Task: estimate the GGA-PBEsol result for the (100) facet of ordered Hf$_{0.4}$Zr$_{0.6}$C [#12] (4.7 Å thick layer).
Answer: surface energy σ 4.1 J/m^2

Q: What does GGA-PBEsol give for the (010) facet of cadmium mercury zinc sulfide (CdHg$_4$ZnS$_6$) [#8] (6.1 Å thick layer)?
A: The surface energy σ is 0.3 J/m^2.

Q: What does HISS+SOC give for the (010) facet of As4 Ga4 In1 N1 [#8] (3.9 Å thick layer) (remark: doubtful: it includes the strain energy of another functional's geometry)?
A: The surface energy σ is 0.4 J/m^2.

Task: estimate the optB88-vdW result for the (110) facet of Ir-In compound IrIn$_2$ [#225] (6.7 Å thick layer) (remark: doubtful: it includes the strain energy of another functional's geometry).
Answer: surface energy σ 1.1 J/m^2

Q: What does r2SCAN meta-GGA give for the (11$\bar{2}$0) facet of hafnium nitride (Hf$_3$N$_4$) [#166] (6.8 Å thick layer)?
A: The surface energy σ is 2.3 J/m^2.

Task: estimate the GGA-PBEsol result for the (101) facet of Al1 Po2 Tl1 [#140] (5.4 Å thick layer).
Answer: surface energy σ 0.2 J/m^2

Task: estimate the r2SCAN meta-GGA result for the (110) facet of cesium potassium chromium bromide (Cs$_2$KCrBr$_6$) [#225] (7.9 Å thick layer).
Answer: surface energy σ 0.2 J/m^2

Task: estimate the SOGGA result for the (001) facet of lutetium telluride (Lu$_2$Te$_3$) [#70] (12.6 Å thick layer) (remark: doubtful: it includes the strain energy of another functional's geometry).
Answer: surface energy σ 0.4 J/m^2